First-principles data

crystal & space group & system & method & calculated band gap [eV] \\
\hline
tetragonal lead titanate & P4mm, No. 99 & -2.4% uniaxial strain along [100] & AM05 & 1.79 \\
SnZrBr$_{6}$ & R$\bar{3}$, No. 148 & - & HSE & 2.57 \\